Computed values

YMg8Pd4 (space group I4/mmm) by r2SCAN meta-GGA → shortest Mg–Pd bond length 2.74 Å, shortest Y–Mg bond length 3.14 Å
AgNi2CoF8 (space group Cmmm) by r2SCAN+U → silver site moment 0.49 μ_B, nickel site moment -1.73 μ_B, cobalt site moment 2.73 μ_B
TlGeI2Br (space group I4cm) by r2SCAN+rVV10 → average Bader volume of Tl 36.7 Å^3, average Bader volume of Ge 18.2 Å^3, average Bader volume of I 44.9 Å^3, average Bader volume of Br 38.5 Å^3
Y4Sb2TeSe (space group P2/m) by r2SCAN+rVV10 → C_abs/V of a small sphere in water (400–700 nm) 12 μm²/μm³, C_abs/V of a small sphere in water (700–1350 nm) 18 μm²/μm³
SrNiN (space group Pnma) by r2SCAN meta-GGA → K/G 2.02, longitudinal acoustic velocity 4.95 km s⁻¹, transverse sound velocity 2.70 km s⁻¹, Debye-averaged speed of sound 3.01 km s⁻¹, θ_Debye 347 K, theoretical minimum κ_L 0.86 W/(m K)
USc2Tl3Te6 (space group C2/m) by r2SCAN+rVV10 → Tl 6s orbital occupancy per atom 1.9, Tl 6s-band center vs. VBM (occupied states) -5.51 eV, Tl 6p orbital occupancy per atom 1.1, Sc 3d orbital occupancy per atom 1.7, Sc 3d-band center vs. VBM (occupied states) -2.63 eV, U 6d orbital occupancy per atom 2.1
Ti2AlRbO6 (space group C2/c) by r2SCAN meta-GGA → O 2p orbital occupancy per atom 5.0, O 2p-band center vs. VBM (occupied states) -1.96 eV
K3ScI6O18 (space group P-1) by r2SCAN meta-GGA → EFG V_zz (Sc) 2.20 ×10²¹ V/m², asymmetry parameter η of the Sc EFG tensor 0.70, Sc quadrupolar coupling constant C_Q (absolute value) 11.7 MHz, frequency of the uppermost Sc NQR line 2.38 MHz
Ta2ZnO6 (space group P4_2/mnm) by r2SCAN shifted to the HSE06 gap → long-wavelength limit of the optical refractive index n_∞ 2.17, clamped-ion dielectric permittivity ε(∞) 4.69, refractive index n (λ = 589 nm) 2.23, Δn (long-wavelength limit) 0.067, Δn(589 nm) 0.066, ν_d 28
Al4Pd3Ni (space group P4/mmm) by r2SCAN meta-GGA → imaginary part of the dielectric constant due to interband transitions at 3 eV 9.8, imaginary part of the dielectric constant due to interband transitions at 5 eV 6.2
C4H5N9Zn (space group P2_1/c) by r2SCAN+rVV10 → m*_e (∥ layers) 6.4 mₑ, density of states effective mass for electrons 4.8 mₑ, conduction-band effective DOS at 300 K 2.7e+20 cm⁻³, energy separation to the next conduction band 0.00 eV, m_h* 12 mₑ, in-plane hole mass 9.7 mₑ
IrHf6Se2 (space group P-62m) by r2SCAN meta-GGA → ε_1 at 633 nm -3.7, imaginary part of the relative permittivity at 633 nm 27
CeCs2I6 (space group Fm-3m) by r2SCAN+rVV10 shifted to the HSE06 gap → long-wavelength limit of the optical refractive index n_∞ 2.10, clamped-ion dielectric permittivity ε(∞) 4.40, refractive index n (λ = 589 nm) 2.49, direct absorption onset at α = 1 μm⁻¹ 2.02 eV, calculated onset energy in excess of the band gap E_g 0.23 eV, direct absorption onset at α = 10 μm⁻¹ 2.25 eV
Li2ScNpCl8 (space group P2/m) by r2SCAN+rVV10 → net spin moment 0.3 μ_B/atom
Hf2NbMn9 (space group R-3m) by r2SCAN meta-GGA → absolute local spin moment on Hf including SOC 0.19 μ_B
InZr2ScC (space group P4/mmm) by r2SCAN meta-GGA → Sc 3d orbital occupancy per atom 1.8, band center ε_3d − E_F of occupied Sc states -2.17 eV, Zr 4d orbital occupancy per atom 3.0, band center ε_4d − E_F of occupied Zr states -2.35 eV, In 5s orbital occupancy per atom 1.2, band center ε_5s − E_F of occupied In states -6.33 eV